{"formula": "InGaZnO4", "case": "recoiling O atom, layered, Ga/Zn-ordered structure, axes b < a < c, bonded to 3 In and 1 Zn, 182-atom cell at 0 K, kicked about 3° off [100], 60° from pointing at a bonded neighbour, on a line that passes 0.9 Å from the In atom 3.9 Å ahead, one trajectory after a recoil of 14.3 eV", "xc": "r²SCAN", "remark": "not checked against measurements; may depend on the k-points and the cell's size", "potential energy over the perfect crystal's (at the trajectory's highest frame) [eV]": 11.27}
{"formula": "Al1 As1", "sg": "F4̄3m", "case": "primary knock-on arsenic atom, 144-atom simulation box at 0 K, one trajectory at recoil energy 14.3 eV, 4 bonded Al neighbours, knock-on along [1 0.08 0.09] at 55° to the direction towards one of them, Al atom 4.5 Å forward along the recoil axis and 1.5 Å off it", "xc": "r²SCAN", "remark": "not checked against measurements", "potential energy over the perfect crystal's (at the trajectory's highest frame) [eV]": 11.63}
{"formula": "Si2N2O", "case": "recoiling Si atom, sinoite structure, axes c < b < a, bonded to 3 N and 1 O, 200-atom cell at 0 K, kicked along [-1 -0.34 0.94], 36° from pointing at a bonded neighbour, on a line that passes 0.9 Å from the N atom 3.8 Å ahead, one trajectory after a recoil of 32.6 eV", "xc": "HSE06 on r2SCAN geometries", "remark": "not checked against measurements", "potential energy over the perfect crystal's (at the trajectory's highest frame) [eV]": 27.00}